Computed values

amorphous InGaZnO4 of low density (5.24 g/cm³), In atom (bonded to 6 O; to 5 O without the defect; 3.14 Å from the defect) at interstitial H (charge +1; as a hydroxyl; nearest metals In at 2.8 Å, Zn at 2.9 Å, In at 3.0 Å, Zn at 3.0 Å and In at 3.1 Å) | r²SCAN (remark: such values missed their lab check, which had only other elements; a learned potential made the glass; includes a lasting rearrangement of the glass) | ¹¹⁵In NMR quadrupolar coupling parameter C_Q: -210 MHz | η (EFG): 0.83
indium gallium oxide (amorphous, 3 In per 1 Ga), In atom (bonded to 6 O; 3.76 Å from the defect) at an O vacancy holding two H (charge +2; as one H on metal and a hydroxyl; the missing O was bonded to 3 In; nearest metals In at 1.8 Å, In at 2.2 Å, In at 2.3 Å, In at 3.7 Å and In at 3.7 Å) | r²SCAN (remark: such values missed their lab check, which had only other elements; a learned potential made the glass) | ¹¹⁵In NMR quadrupolar coupling parameter C_Q: 189 MHz | η (EFG): 0.55